Computed values

## In6AlGaN8 [Cm]
PW91 results
remark: doubtful
orientationally averaged effective hole mass (harmonic average): 0.711 mₑ